{"compound": "calcium metagermanate perovskite", "space_group": "Pnma", "system": "(011) surface", "method": "DFT (r2SCAN)", "E_surf [J/m2]": 1.2}
{"compound": "monoclinic Cu₂VBr₅", "space_group": "Cm", "method": "DFT (r2SCAN)", "cell volume per atom [A^3/atom]": 25}
{"compound": "tetragonal MgGaAlTe₄", "space_group": "I-4", "method": "hybrid DFT (HSE06)", "calculated energy gap [eV]": 2.2}
{"compound": "tetragonal HgBe₃Te₄", "space_group": "I-42m", "system": "H at an interstitial site (Hᵢ)", "method": "the study of a defect in HSE06 (with r2SCAN+rVV10's lattice and size correction)", "donor level below the CBM (HSE06) [eV]": 1.18, "HSE06 defect acceptor level above the VBM [eV]": 0.74, "HSE06 trap depth of the deepest defect level, relative to the nearest band edge [eV]": 0.74, "HSE06 ΔE_form(H_i, q = +1) at the top of the valence band with the chemical potential taken from H₂ gas [eV]": 1.30}
{"compound": "monoclinic Ni₂SiP", "space_group": "P2₁/m", "method": "DFT (r2SCAN)", "calculated energy gap [eV]": 0.0}
{"compound": "orthorhombic Sc₂NiAs", "space_group": "Pmmn", "system": "(001) surface", "method": "RPBE", "RPBE E_ads(H₂O, molecular) [eV]": -0.39}
{"compound": "trigonal In₃Nb₂O₄", "space_group": "P-3m1", "method": "r2SCAN+rVV10", "theoretical density [g/cm^3]": 7.46, "energy above the lowest-energy combination of other phases [meV/atom]": 51, "E_coh per atom [eV per atom]": 5.50, "density of states at the Fermi level [per eV per atom]": 0.22}
{"compound": "tetragonal Ge₇Se₁₂F₄", "space_group": "P-4", "method": "HSE06+D3", "cell volume per atom [A^3/atom]": 24}
{"compound": "monoclinic LiB₁₈N₁₈", "space_group": "C2/m", "method": "r2SCAN+D4", "net spin moment [μB per atom]": 0.0}
{"compound": "Ho2MgGeO6", "space_group": "P21/c", "method": "hybrid DFT (HSE06)", "remark": "4f moments left out", "net spin moment [μB per atom]": 0.0}
{"compound": "CrPO4", "space_group": "Pnma", "method": "r2SCAN (on a learned potential's structures, which DFT didn't relax again where its forces were small, with any size correction from that potential's own relaxations)", "migration energy Em of Cu_i along the easiest route [eV]": 2.02}
{"compound": "monoclinic LiCuSnS₃", "space_group": "Cc", "system": "(010) surface, slab: large", "method": "the study of adsorption in HSE06+D4 (starting from r2SCAN's structures)", "HSE06-D4 Ead of H [eV]": 0.52}